Simulation summary

compound; system; method; remark; result
clean Ge(001)-2×1 with −1.5% in-plane biaxial strain; reaction Si2H6(g) → Si2H5* + H* (dissociative adsorption) at the two atoms of one dimer (bare Ge and bare Ge), A = 2.48 nm² per surface cell; HSE06-D3(BJ)//r2SCAN+rVV10; not checked against measurements; "adsorption energy before reaction (negative if bound) -0.76 eV; E(product) − E(separated reactants) -1.94 eV"
α-cristobalite SiO2(101) with 4.9 single Si-OH groups per nm²; "reaction O-ZrCl3* + H2O → O-ZrCl2(OH)* + HCl (co-reactant's ligand exchange; following O-H* + ZrCl4 → O-ZrCl3* + HCl; the grafted Zr is bonded to one O and one OH of the surface), A = 1.63 nm² per surface cell"; RPBE//r2SCAN+rVV10; not checked against measurements; "adsorption energy before reaction (negative if bound) -0.49 eV; overall reaction energy, from separated reactants to separated products 0.18 eV; reaction energy from separated reactants to adsorbed products, before desorption 0.36 eV; desorption energy of the volatile product -0.18 eV"
otherwise H-terminated Si(001)-(2×1); "reaction SiH3CH3(g) → SiH3* + CH3* (dissociative adsorption; SiH3 goes to the Ge atom and CH3 to the Si atom) at the two atoms of one dimer (bare Si and bare Ge), A = 2.36 nm² per surface cell"; ωB97M-V//r2SCAN+rVV10; not checked against measurements; "adsorption energy before reaction (negative if bound) -0.63 eV; E(product) − E(separated reactants) -2.31 eV"
slab of Si(110) whose top-layer atoms are each capped with one H; etch step (*Si)(*SiH)2Si(OH) + H2O(g) → (*Si)(*SiH)Si(OH)2 + *SiH2 (H2O breaking the Si-Si chain bond), simulation cell of 1.25 nm²; RPBE//r2SCAN+rVV10; not checked against measurements; "reactant adsorption energy (negative if bound) -0.12 eV; energy change on forming the product from the separated reactants 0.95 eV; reaction energy E_rxn of product formation at the best site located, referenced to infinitely separated reactants 0.83 eV"
β-Si3N4(0001) slab capped with 6.0 OH/nm² and 6.0 NH/nm²; "etch step (*N)SiF3 + HF(g) → *NH + SiF4(g) (HF breaking the last Si-N back bond; once the site has reacted with 2 HF), simulation cell of 1.50 nm²"; HSE06-D3(BJ)//r2SCAN+rVV10 with a CCSD(T) cluster correction; "not checked against measurements; the reference surface relaxed to a lower form; the surface is metastable, as it has a lower form"; "reactant adsorption energy (negative if bound) -0.60 eV; energy of the separated products relative to the separated reactants -0.75 eV; reaction energy from separated reactants to adsorbed products -0.99 eV; E_des of the gaseous product 0.24 eV"
hydroxyl-terminated α-Al2O3(0001), 15.3 bridging OH per nm²; reaction O-H* + SiH3(NSi2H6) → O-SiH3* + disilazane (first ligand exchange), A = 1.37 nm² per surface cell; RPBE//r2SCAN+rVV10; not checked against measurements; "adsorption energy before reaction (negative if bound) 0.36 eV; overall reaction energy, from separated reactants to separated products 0.02 eV; reaction energy from separated reactants to separated products, best site found -0.21 eV; reaction energy from separated reactants to adsorbed products, before desorption 0.06 eV; desorption energy of the volatile product -0.04 eV"
non-crystalline HfO2 with 6.7 F atoms per square nanometre; ligand transfer F* + NbCl5 → Cl* + NbFCl4, which hands Cl to a top Hf atom (originally bonded to 5 F and 1 O), surface area of 1.19 nm² per cell; ωB97M-V//r2SCAN+rVV10; "not checked against measurements; one patch of a glass that a learned potential made; the surface is metastable, as it has a lower form"; "adsorption energy before reaction (negative if bound) -1.66 eV; reaction energy from the separated reactants to the adsorbed products, before desorption -0.98 eV"